Relaxed structures from a DFT study of Ta on Si's site at the 90° Shockley partial in Si (Fd-3m)

They can include metastable forms and reference structures, such as a clean host or a free molecule. Learned potentials proposed many of the starting structures, and made any amorphous part.

The defect in the dipole's cell (Si575Ta, net moment 1 μB), relaxed in r2SCAN:
576
Lattice="18.8602 -18.9094 0.0129 21.0645 18.9094 -0.0214 0 0 15.3992" pbc="T T T"
Si 21.824 -15.348 0.013
Si 21.737 -12.991 0.012
Si 17.284 -12.209 0.009
Si 23.922 -12.162 0.014
Si 10.545 -9.874 0.008
Si 17.259 -9.843 0.01
Si 23.9 -9.82 0.015
Si 19.486 -9.057 0.013
Si 19.519 -6.697 0.018
Si 26.132 -6.701 0.018
Si 8.26 -5.883 0.005
Si 15.071 -5.9 0.007
Si 21.747 -5.905 0.02
Si 28.342 -5.94 0.044
Si 15.171 -3.533 0.01
Si 21.855 -3.549 0.024
Si 3.677 -2.756 0.01
Si 17.446 -2.76 0.015
Si 24.089 -2.758 0.025
Si 17.743 -0.411 0.024
Si 24.301 -0.403 0.041
Si 1.075 0.396 0.009
Si 19.983 0.396 0.014
Si 20.261 2.746 0.018
Si 26.98 2.748 0.024
Si 7.338 2.791 0.001
Si 13.745 2.893 0.022
Si 29.322 3.392 0.017
Si 22.51 3.544 0.02
Si 15.956 3.599 0.015
Si 29.355 5.802 0.008
Si 16.019 5.934 0.014
Si 22.619 5.903 0.012
Si 18.228 6.708 0.009
Si 24.863 6.679 0.014
Si 24.894 9.047 0.003
Si 11.644 9.064 -0.005
Si 18.25 9.055 0.003
Si 13.855 9.812 0.025
Si 20.457 9.849 -0.002
Si 27.13 9.828 0.008
Si 20.422 12.205 -0.013
Si 27.104 12.204 -0.005
Si 22.63 12.996 -0.012
Si 28.403 -3.599 0.075
Si 30.605 -2.864 0.14
Si 3.342 -0.397 0.069
Si 7.628 0.428 0.068
Si 26.52 0.431 0.118
Si 13.836 12.141 0.054
Si 13.353 0.61 0.27
Si 31.071 -0.594 0.556
Si 11.137 0.615 1.258
Si 33.28 -0.598 1.601
Si 11.722 -3.425 1.806
Si 10.578 2.866 1.763
Si 16.311 -16.15 1.917
Si 18.514 -15.349 1.929
Si 18.418 -12.992 1.93
Si 25.023 -12.96 1.925
Si 13.891 -12.261 1.926
Si 20.626 -12.201 1.934
Si 13.891 -9.867 1.924
Si 20.597 -9.845 1.935
Si 27.189 -9.821 1.915
Si 16.132 -9.066 1.937
Si 29.407 -9.1 1.935
Si 9.432 -9.043 1.935
Si 22.805 -9.045 1.941
Si 29.408 -6.782 1.948
Si 16.167 -6.69 1.943
Si 22.834 -6.695 1.944
Si 9.436 -6.638 1.925
Si 18.415 -5.911 1.945
Si 25.049 -5.913 1.942
Si 11.689 -5.825 1.867
Si 4.833 -3.533 1.939
Si 33.74 -2.88 1.898
Si 14.061 -2.702 1.914
Si 37.678 0.396 1.86
Si 16.971 2.749 1.945
Si 4.072 2.761 1.927
Si 32.722 3.376 1.906
Si 19.196 3.543 1.947
Si 6.224 3.607 1.904
Si 12.712 3.729 1.926
Si 32.714 5.792 1.906
Si 19.3 5.898 1.935
Si 25.978 5.894 1.946
Si 12.736 6.036 1.935
Si 28.25 6.623 1.949
Si 14.953 6.73 1.939
Si 21.524 6.696 1.937
Si 8.341 6.766 1.867
Si 28.268 9.026 1.93
Si 14.959 9.056 1.945
Si 21.558 9.057 1.926
Si 17.155 9.846 1.926
Si 23.782 9.847 1.926
Si 17.119 12.19 1.915
Si 23.756 12.212 1.916
Si 19.309 12.991 1.911
Si 25.98 13.01 1.919
Si 19.203 15.342 1.891
Si 21.389 16.145 1.898
Si 21.059 18.502 1.894
Si 31.602 -6.023 2.012
Si 25.137 -3.561 1.953
Si 18.521 -3.548 1.952
Si 20.771 -2.754 1.951
Si 27.349 -2.788 1.987
Si 7.057 -2.705 1.951
Si 14.534 -0.374 2.018
Si 20.998 -0.399 1.966
Si 27.574 -0.429 1.991
Si 4.474 0.414 1.99
Si 16.755 0.395 1.976
Si 23.239 0.408 1.96
Si 30.371 2.633 2.012
Si 23.6 2.753 1.951
Si 25.886 3.529 1.967
Si 31.582 -3.701 2.063
Si 6.788 -0.339 2.102
Si 29.792 0.324 2.277
Si 11.236 -0.342 3.467
Si 34.253 0.335 3.606
Si 36.562 -0.416 3.744
Si 9.467 3.682 3.697
Si 15.063 -13.013 3.846
Si 26.09 -9.072 3.847
Si 12.777 -9.032 3.841
Si 12.794 -6.632 3.823
Si 34.814 -3.605 3.847
Si 8.311 -3.387 3.85
Si 10.661 -2.649 3.754
Si 1.086 0.402 3.82
Si 33.984 2.7 3.799
Si 13.685 2.782 3.834
Si 36.207 3.53 3.815
Si 9.45 6.006 3.768
Si 31.608 6.634 3.841
Si 18.241 9.035 3.847
Si 20.448 9.838 3.849
Si 27.151 9.862 3.847
Si 20.415 12.195 3.836
Si 27.147 12.255 3.839
Si 16.022 12.959 3.847
Si 22.621 12.988 3.837
Si 22.518 15.344 3.823
Si 18.106 16.148 3.815
Si 19.64 -16.147 3.854
Si 21.827 -15.344 3.863
Si 21.732 -12.994 3.86
Si 17.286 -12.216 3.854
Si 23.924 -12.196 3.859
Si 10.548 -9.871 3.855
Si 17.263 -9.851 3.857
Si 23.89 -9.853 3.861
Si 19.488 -9.062 3.861
Si 19.523 -6.703 3.864
Si 26.095 -6.745 3.863
Si 28.309 -6.042 3.866
Si 15.057 -5.872 3.867
Si 21.747 -5.906 3.869
Si 8.324 -5.802 3.858
Si 28.332 -3.734 3.885
Si 21.851 -3.551 3.873
Si 15.131 -3.495 3.876
Si 3.654 -2.765 3.852
Si 24.076 -2.758 3.875
Si 17.425 -2.746 3.881
Si 3.323 -0.405 3.855
Si 24.291 -0.403 3.88
Si 13.434 0.425 3.91
Si 19.977 0.399 3.924
Si 26.508 0.378 3.881
Si 20.267 2.75 3.877
Si 26.984 2.708 3.903
Si 7.292 2.893 3.856
Si 15.906 3.544 3.864
Si 22.516 3.548 3.878
Si 29.355 5.824 3.905
Si 15.998 5.893 3.86
Si 22.626 5.911 3.864
Si 18.211 6.684 3.858
Si 24.87 6.699 3.867
Si 11.643 6.769 3.857
Si 11.642 9.088 3.865
Si 24.908 9.071 3.853
Si 13.862 9.807 3.875
Si 13.849 12.129 3.898
Si 30.472 -2.883 3.997
Si 17.714 -0.396 3.95
Si 29.323 3.425 3.961
Si 7.7 0.602 4.12
Si 29.917 -0.631 4.481
Si 9.904 0.607 5.124
Si 27.74 -0.616 5.588
Si 33.443 -0.423 5.647
Si 10.443 2.85 5.631
Si 11.712 -3.434 5.74
Si 37.69 0.396 5.672
Si 8.355 6.746 5.718
Si 19.223 15.346 5.74
Si 21.407 16.149 5.749
Si 21.096 18.511 5.722
Si 16.298 -16.154 5.766
Si 18.505 -15.357 5.779
Si 18.412 -12.998 5.783
Si 25.021 -12.946 5.798
Si 13.943 -12.205 5.772
Si 20.621 -12.209 5.786
Si 20.589 -9.853 5.789
Si 13.918 -9.829 5.765
Si 27.196 -9.831 5.767
Si 22.797 -9.06 5.786
Si 29.402 -9.068 5.8
Si 9.432 -9.044 5.782
Si 16.154 -9.047 5.78
Si 16.185 -6.68 5.781
Si 22.822 -6.713 5.793
Si 29.403 -6.746 5.809
Si 9.435 -6.643 5.78
Si 31.61 -6.011 5.828
Si 18.431 -5.906 5.79
Si 25.032 -5.943 5.789
Si 11.684 -5.831 5.761
Si 25.099 -3.607 5.799
Si 4.816 -3.549 5.771
Si 18.538 -3.548 5.794
Si 27.309 -2.895 5.797
Si 20.789 -2.75 5.801
Si 33.709 -2.79 5.753
Si 7.026 -2.707 5.766
Si 14.021 -2.696 5.825
Si 21.081 -0.402 5.83
Si 4.307 0.406 5.81
Si 23.328 0.403 5.835
Si 16.954 2.746 5.797
Si 4.074 2.772 5.777
Si 23.608 2.755 5.806
Si 19.187 3.54 5.796
Si 25.882 3.529 5.811
Si 32.864 3.511 5.761
Si 6.232 3.629 5.799
Si 12.656 3.583 5.761
Si 12.702 5.929 5.77
Si 19.296 5.898 5.786
Si 25.976 5.898 5.795
Si 32.787 5.884 5.76
Si 14.921 6.679 5.782
Si 21.522 6.693 5.787
Si 28.231 6.674 5.8
Si 14.948 9.013 5.786
Si 21.555 9.053 5.776
Si 28.259 9.057 5.779
Si 17.148 9.813 5.77
Si 23.779 9.843 5.777
Si 17.128 12.156 5.755
Si 23.749 12.206 5.764
Si 19.311 12.988 5.758
Si 25.972 12.997 5.763
Si 31.587 -3.688 5.867
Si 6.519 -0.373 5.877
Si 16.588 0.404 5.871
Si 30.641 2.686 5.858
Si 14.265 -0.335 5.959
Si 31.265 0.378 6.073
Si 9.81 -0.373 7.31
Si 34.831 -3.635 7.642
Si 10.409 -2.68 7.596
Si 36.726 -0.409 7.633
Si 26.857 0.346 7.625
Si 34.519 0.374 7.556
Si 9.462 3.675 7.59
Si 9.44 5.998 7.646
Si 19.635 -16.15 7.708
Si 21.824 -15.349 7.714
Si 15.075 -12.993 7.703
Si 21.736 -12.992 7.712
Si 17.296 -12.2 7.71
Si 23.922 -12.163 7.714
Si 10.554 -9.857 7.708
Si 17.266 -9.835 7.711
Si 23.9 -9.821 7.714
Si 19.493 -9.051 7.714
Si 12.79 -9.047 7.692
Si 26.108 -9.041 7.693
Si 12.819 -6.663 7.673
Si 19.528 -6.69 7.72
Si 26.132 -6.702 7.712
Si 8.26 -5.881 7.705
Si 15.076 -5.894 7.708
Si 21.757 -5.899 7.721
Si 28.345 -5.939 7.734
Si 28.402 -3.597 7.746
Si 8.184 -3.508 7.694
Si 15.174 -3.529 7.712
Si 21.866 -3.538 7.729
Si 3.678 -2.755 7.711
Si 17.451 -2.756 7.719
Si 24.105 -2.748 7.724
Si 17.754 -0.408 7.735
Si 24.509 -0.408 7.704
Si 1.07 0.396 7.715
Si 20 0.396 7.733
Si 20.266 2.747 7.723
Si 27.055 2.713 7.698
Si 34.022 2.711 7.687
Si 7.336 2.792 7.7
Si 13.742 2.893 7.723
Si 22.516 3.544 7.728
Si 29.359 3.457 7.723
Si 15.952 3.602 7.717
Si 36.229 3.551 7.685
Si 29.37 5.847 7.706
Si 16.017 5.935 7.714
Si 22.621 5.903 7.715
Si 11.643 6.745 7.691
Si 18.226 6.711 7.709
Si 24.864 6.682 7.718
Si 31.618 6.654 7.686
Si 24.894 9.05 7.705
Si 11.643 9.069 7.701
Si 18.249 9.057 7.702
Si 13.862 9.793 7.708
Si 27.129 9.834 7.708
Si 20.456 9.852 7.699
Si 13.852 12.115 7.717
Si 20.422 12.208 7.688
Si 27.103 12.209 7.694
Si 16.032 12.937 7.67
Si 22.63 13 7.69
Si 22.533 15.358 7.682
Si 18.12 16.136 7.661
Si 30.615 -2.87 7.829
Si 3.339 -0.397 7.772
Si 7.623 0.428 7.767
Si 13.345 0.611 7.971
Si 31.152 -0.609 8.218
Si 11.131 0.615 8.959
Si 33.332 -0.613 9.301
Si 11.721 -3.424 9.506
Si 10.576 2.867 9.463
Si 16.316 -16.149 9.628
Si 18.518 -15.347 9.635
Si 18.42 -12.991 9.634
Si 25.024 -12.957 9.626
Si 13.908 -12.242 9.628
Si 20.628 -12.2 9.636
Si 13.901 -9.853 9.625
Si 20.599 -9.845 9.637
Si 27.19 -9.816 9.616
Si 16.14 -9.057 9.638
Si 29.403 -9.083 9.642
Si 9.434 -9.038 9.636
Si 22.807 -9.045 9.641
Si 29.411 -6.757 9.649
Si 16.175 -6.682 9.644
Si 22.838 -6.697 9.645
Si 9.437 -6.634 9.625
Si 18.424 -5.904 9.646
Si 25.055 -5.921 9.641
Si 11.69 -5.822 9.567
Si 4.832 -3.533 9.641
Si 33.779 -2.899 9.58
Si 14.06 -2.701 9.614
Si 23.379 0.39 9.628
Si 37.69 0.399 9.598
Si 23.635 2.743 9.64
Si 4.072 2.762 9.629
Si 16.969 2.753 9.645
Si 32.761 3.42 9.607
Si 19.194 3.547 9.645
Si 25.925 3.496 9.639
Si 6.224 3.609 9.605
Si 12.709 3.729 9.627
Si 32.736 5.824 9.608
Si 19.298 5.902 9.635
Si 25.995 5.874 9.63
Si 12.734 6.036 9.636
Si 28.255 6.638 9.649
Si 14.951 6.732 9.639
Si 21.522 6.699 9.636
Si 8.342 6.77 9.568
Si 28.269 9.035 9.629
Si 14.958 9.058 9.642
Si 21.556 9.059 9.627
Si 17.155 9.845 9.626
Si 23.781 9.849 9.626
Si 17.12 12.188 9.614
Si 23.755 12.214 9.618
Si 19.31 12.99 9.613
Si 25.979 13.01 9.62
Si 19.208 15.341 9.598
Si 21.393 16.146 9.605
Si 21.067 18.504 9.614
Si 31.631 -6.081 9.674
Si 31.645 -3.781 9.694
Si 25.132 -3.577 9.652
Si 18.532 -3.541 9.654
Si 27.351 -2.81 9.672
Si 7.056 -2.705 9.652
Si 20.786 -2.748 9.652
Si 27.699 -0.481 9.677
Si 14.53 -0.373 9.716
Si 21.087 -0.399 9.652
Si 4.472 0.415 9.693
Si 16.748 0.399 9.674
Si 30.433 2.707 9.694
Si 6.787 -0.339 9.803
Si 30.091 0.374 9.996
Si 11.234 -0.342 11.166
Si 34.197 0.313 11.35
Si 9.466 3.683 11.398
Si 12.778 -9.03 11.542
Si 26.109 -9.046 11.55
Si 12.795 -6.631 11.523
Si 10.66 -2.649 11.454
Si 36.529 -0.42 11.462
Si 1.094 0.406 11.533
Si 33.97 2.687 11.512
Si 13.685 2.782 11.533
Si 36.195 3.523 11.521
Si 9.45 6.008 11.469
Si 31.609 6.638 11.543
Si 18.239 9.038 11.549
Si 24.911 9.063 11.545
Si 27.152 9.86 11.55
Si 20.413 12.195 11.54
Si 27.147 12.253 11.541
Si 16.022 12.953 11.547
Si 22.619 12.987 11.54
Si 22.516 15.343 11.53
Si 18.1 16.147 11.52
Si 19.645 -16.143 11.559
Si 21.832 -15.338 11.565
Si 15.058 -13.018 11.55
Si 21.738 -12.985 11.561
Si 17.283 -12.218 11.557
Si 23.932 -12.183 11.561
Si 10.55 -9.869 11.556
Si 17.263 -9.852 11.559
Si 23.905 -9.834 11.562
Si 19.489 -9.062 11.562
Si 19.528 -6.702 11.565
Si 26.126 -6.706 11.569
Si 28.345 -5.973 11.584
Si 15.058 -5.87 11.566
Si 21.754 -5.904 11.569
Si 8.323 -5.803 11.559
Si 28.416 -3.634 11.596
Si 34.811 -3.616 11.553
Si 15.132 -3.494 11.575
Si 21.861 -3.549 11.574
Si 8.31 -3.388 11.55
Si 30.677 -2.879 11.601
Si 3.652 -2.765 11.556
Si 24.093 -2.761 11.575
Si 17.426 -2.744 11.576
Si 3.327 -0.405 11.562
Si 17.726 -0.395 11.632
Si 24.39 -0.419 11.584
Si 13.431 0.425 11.607
Si 19.998 0.397 11.588
Si 26.645 0.368 11.611
Si 20.275 2.749 11.566
Si 27.02 2.71 11.591
Si 7.293 2.893 11.556
Si 15.903 3.55 11.564
Si 22.526 3.543 11.558
Si 29.36 5.828 11.597
Si 15.995 5.9 11.563
Si 22.631 5.907 11.555
Si 18.209 6.687 11.558
Si 24.877 6.687 11.55
Si 11.642 6.772 11.557
Si 11.641 9.092 11.565
Si 13.862 9.805 11.577
Si 20.446 9.839 11.55
Si 13.85 12.124 11.6
Si 29.341 3.434 11.655
Si 7.702 0.603 11.82
Ta 29.162 -0.912 11.892
Si 9.905 0.607 12.825
Si 33.229 -0.459 13.336
Si 10.444 2.851 13.33
Si 11.712 -3.435 13.439
Si 33.687 -2.795 13.448
Si 37.673 0.39 13.376
Si 8.356 6.747 13.418
Si 19.209 15.345 13.447
Si 21.086 18.509 13.426
Si 16.291 -16.158 13.469
Si 18.501 -15.358 13.481
Si 18.412 -12.998 13.484
Si 25.022 -12.944 13.498
Si 13.919 -12.229 13.473
Si 20.623 -12.205 13.487
Si 13.906 -9.847 13.465
Si 20.595 -9.847 13.488
Si 27.196 -9.829 13.468
Si 16.144 -9.058 13.48
Si 29.398 -9.064 13.496
Si 9.43 -9.048 13.483
Si 22.805 -9.048 13.487
Si 16.179 -6.688 13.48
Si 22.835 -6.698 13.494
Si 29.406 -6.74 13.521
Si 9.435 -6.646 13.481
Si 31.614 -6.025 13.541
Si 18.425 -5.911 13.487
Si 25.053 -5.917 13.496
Si 11.682 -5.832 13.461
Si 4.817 -3.551 13.472
Si 18.535 -3.552 13.49
Si 25.142 -3.573 13.495
Si 20.785 -2.753 13.495
Si 27.36 -2.804 13.543
Si 7.027 -2.708 13.466
Si 14.021 -2.697 13.523
Si 21.067 -0.403 13.501
Si 4.315 0.408 13.512
Si 23.306 0.404 13.49
Si 30.58 2.567 13.537
Si 16.956 2.746 13.492
Si 4.077 2.773 13.477
Si 23.601 2.754 13.493
Si 19.191 3.538 13.487
Si 25.874 3.528 13.49
Si 32.804 3.455 13.463
Si 6.234 3.63 13.499
Si 12.658 3.582 13.459
Si 32.758 5.843 13.46
Si 12.704 5.927 13.467
Si 19.297 5.897 13.482
Si 25.975 5.895 13.484
Si 14.918 6.688 13.488
Si 21.524 6.689 13.48
Si 28.233 6.66 13.499
Si 14.942 9.025 13.498
Si 21.556 9.05 13.473
Si 28.259 9.047 13.481
Si 17.146 9.815 13.474
Si 23.781 9.836 13.471
Si 17.121 12.158 13.462
Si 23.75 12.201 13.462
Si 19.305 12.988 13.461
Si 25.972 12.994 13.463
Si 21.397 16.148 13.453
Si 31.572 -3.714 13.574
Si 6.524 -0.374 13.578
Si 30.9 0.168 13.635
Si 16.592 0.404 13.556
Si 27.584 -0.45 13.694
Si 14.268 -0.335 13.653
Si 9.814 -0.373 15.01
Si 34.42 0.344 15.203
Si 10.41 -2.681 15.296
Si 36.657 -0.414 15.311
Si 9.464 3.675 15.29
Si 9.442 5.998 15.345
Si 19.636 -16.15 15.405
Si 15.06 -13.008 15.401
Si 12.782 -9.059 15.391
Si 26.107 -9.04 15.394
Si 12.814 -6.672 15.372
Si 34.794 -3.631 15.355
Si 8.186 -3.509 15.394
Si 33.989 2.686 15.378
Si 36.202 3.536 15.382
Si 31.599 6.629 15.385
Si 11.645 6.741 15.386
Si 16.02 12.942 15.377
Si 22.533 15.355 15.379
Si 18.09 16.137 15.363
